DFT results

Task: estimate the LDA on r2SCAN geometries result for the single Shockley stacking fault (4,2) on (0001) in SiC (P63mc) (6H polytype, Zhdanov numbers counted towards the Si face, under 3% tensile strain along the plane's normal, counting the work against that constant stress) (remark: not checked against measurements).
Answer: fault energy per unit area 2.8 mJ/m²

Q: What does ωB97M-V//ωB97X-D3(BJ) give for the gas-phase dissociation SiH2(NHMe2)⁻ (in loosely held pieces) → SiH2⁻ + HNMe2 (remark: not checked against measurements; the ion is at best metastable; a dipole-bound anion wouldn't show in this basis)?
A: The energy change on dissociation at 0 K is 0.32 eV.

Task: estimate the RPBE on rescaled rev-vdW-DF2 geometries result for one Ti atom filling a single Si vacancy 4.4 Å beneath the Co/Si-terminated (100) facet of CoSi (remark: the same calculation in rev-vdW-DF2 missed its lab check on pure metals; the clean slab may be magnetic).
Answer: substitutional energy of Ti at the Si site (μ_Ti and μ_Si from the pure solids) 0.21 eV

Q: What does r2SCAN give for Mo bicrystal (bcc) with O interstitial at its asymmetric Σ27 (1 -4 1)/(-11 -4 5) boundary, 35.4° (site ranked 1 of 87 from the most stable by a learned potential, 0.79 solute atoms per nm²) (remark: not checked against measurements; the solute changed the boundary's structure)?
A: The segregation energy relative to the most stable bulk Mo site (negative = bound) is -2.74 eV.

Q: What does RPBE on r2SCAN geometries give for Ni on Cu's site at the top of the slip by 1/2[1-10] on (110) in Cu (Fm-3m) (remark: not checked against measurements)?
A: The segregation energy at the site closest to the fault plane (negative = bound) is 0.078 eV and the minimum segregation energy among sites near the fault, negative if attractive is 0.001 eV.

Task: estimate the r2SCAN-D4//ωB97X-D3(BJ) result for gaseous NiPr2 (name: diisopropylaminyl radical) (remark: not checked against measurements).
Answer: first vertical ionization energy 8.55 eV, adiabatic ionisation potential (AIP) for forming the rearranged cation 5.26 eV, vertical EA 0.38 eV and negative-ion vertical detachment energy 0.78 eV

Task: estimate the a collision-limit estimate on CCSD(T)//PBE0-D3(BJ) result for the gas-phase reaction MoO2(NEt2)2 → MoO2(NEt2) + NEt2 (remark: not checked against measurements).
Answer: upper bound on log10(k∞/s⁻¹) at 200 °C -15.7, upper bound on log10(k∞/s⁻¹) at 300 °C -9.3 and upper bound on log10(k∞/s⁻¹) at 400 °C -4.9

Q: What does r2SCAN give for R3m-phase InGaZnO4 doped on the In site at Ge/(Ge + In) = 11.1 at.% (1.4×10²¹ Ge atoms/cm³) (crystal with Ga and Zn in separate layers, periodic array of neutral dopants, at the undoped r2SCAN lattice, no spin-orbit coupling) (remark: not checked against measurements)?
A: The rms electron–defect scattering matrix element of the dopant multiplied by supercell volume Ω, for q = 0.73 Å⁻¹ at 1.51 eV from the conduction band edge is 15 eV Å³.

Task: estimate the PBEsol on HSE06 geometries result for a vacancy on the Ga sublattice (VGa) in zinc-blende GaP (F-43m, no. 216) (charge 0, spin 3/2, about Td symmetry, nucleus: Ga with 4 P at 2.36 Å, 4.58 Å from the atom with the most spin, mean of 12 alike) (remark: the isotropic part lacks core polarization).
Answer: Fermi contact term for ⁶⁹Ga -3.07 MHz and anisotropic part (A∥ − a_iso)/2 of the ⁶⁹Ga hyperfine interaction -0.10 MHz

Q: What does r2SCAN-D4//ωB97X-D3(BJ) give for the exit-channel complex of the gas-phase MoF6 + SiH3 → MoF5 + SiH3F abstraction (doublet) (remark: not checked against measurements)?
A: The relative enthalpy at 298 K (vs. separated reactants) is -240.2 kJ/mol.

Q: What does HSE06-D3(BJ)//r2SCAN+rVV10 with a CCSD(T) cluster correction give for the reaction Si2H5* + H* → SiH2* + SiH4(g) (elimination from an adsorbed fragment; the group's SiH3 leaves with the other site's H, and its Si atom bonds to that site) at two bonded surface atoms (Ge-Si2H5 and Ge-H) on Si(110) with all other surface sites terminated by H (1.25 nm² cell) (remark: not checked against measurements)?
A: The reaction energy to the separated products is 1.61 eV, the reaction energy (to the adsorbed products, before desorption) is 1.40 eV and the gaseous product desorption energy is 0.21 eV.

Task: estimate the r2SCAN result for C in an interstitial position (C(i)) in tetragonal PbTiO3 (remark: the spin is unsure; a lower state may be missing).
Answer: unpaired electron count at charge +4 0.0, unpaired electron count at charge +2 0.0, unpaired electron count at charge 0 0.0, unpaired electron count at charge -1 1, unpaired electron count at charge -2 0.0 and C local moment for q = -1 (PAW sphere) 0.25 μ_B

Task: estimate the transition-state theory on rev-vdW-DF2//r2SCAN+rVV10 (no better than guessing on published processes) result for the initial uptake of tetrakis(dimethylamido)hafnium after the inhibitor N,N-dimethylaniline (100 Pa; a full layer wherever it stays) on bare W(110) vs. amorphous Si3N4 (4.3 nm⁻² NH2, 4.3 nm⁻² NH) (precursor at 10 Pa) (remark: this method missed its lab check on sticking probabilities; first steps on ideal surfaces, not a film's selectivity; one patch of a glass that a learned potential made; the slab has a lower form; this approach missed its lab check on selectivity; uptake on W(110) is rough).
Answer: log10 of the uptake selectivity for W(110) over Si3N4 (ratio of rates) at 150 °C -14.6, log10 of the uptake selectivity for W(110) over Si3N4 (ratio of rates) at 250 °C -11.8 and log10 of the uptake selectivity for W(110) over Si3N4 (ratio of rates) at 350 °C -9.9

Q: What does r2SCAN give for Cu at a Ni site of the [-111] Σ7 (321) symmetric tilt grain boundary in NiAl with the CsCl structure (substituting on the most compressed Ni site, one solute atom per 0.92 nm²) (remark: not checked against measurements)?
A: The solute segregation energy, referenced to a substitutional site in bulk NiAl (negative values favour segregation) is 0.11 eV.

Task: estimate the r2SCAN+rVV10 result for isolated Na atom on a suspended pristine 1T-PtS2 monolayer (where it lands, in a periodic sheet of 48 atoms) (remark: the spin state depends on the k-mesh).
Answer: HOMO energy referenced to vacuum at the atom-bearing face -4.02 eV and lowest unoccupied molecular orbital (LUMO) energy with respect to the vacuum on the atom's side of the sheet -3.70 eV

Q: What does r2SCAN give for a Zn atom (bonded to 5 O; 2.76 Å from the defect) at interstitial H (charge -1; as a hydroxyl; nearest metals In at 2.5 Å, In at 2.6 Å, Zn at 2.6 Å, Zn at 2.8 Å and In at 2.9 Å) in amorphous phase of In-Ga-Zn-O with 1:1:2 cation stoichiometry (remark: not checked against measurements; a learned potential made the glass; metals trap two of the electrons, and in HSE06 such forms are almost never as stable as charge +1; without the cell's charged background, about 0.2 eV higher per unit of positive charge; with the core hole its sign may differ)?
A: The initial-state zinc 1s core-electron binding energy minus its mean value in the film without defects is -0.27 eV and the initial-state zinc 1s core-electron binding energy minus that of the same atom without the defect is -0.07 eV.